Computed values

rVV10 gives WMo3SSe7 (space group P3m1) a lowest optical phonon at the zone centre (negative if imaginary) of 16.17 cm⁻¹.
PET-OMat-S (machine-learned potential) predicts that rutile vanadium(IV) oxide (-1% uniaxial deformation along [110]) (remark: doubtful: it relaxed to a cell whose proportions differ from the given one's by over 8%) has a lowest optical phonon at the zone centre (negative if imaginary) of 171.6 cm⁻¹.
EAM (force field) predicts that Pd2FeAu (space group P4/mmm) has a lowest optical phonon at the zone centre (negative if imaginary) of 85.06 cm⁻¹.
PBEsol predicts that CdZn5Te6 (space group P3m1) has a lowest optical phonon at the zone centre (negative if imaginary) of 23.12 cm⁻¹, a mean lattice thermal conductivity at 300 K of 6.402 W/(m K), a lattice thermal conductivity across the c axis at 300 K of 7.163 W/(m K) and a mean lattice thermal conductivity at 300 K with a single isotope of each element of 6.577 W/(m K).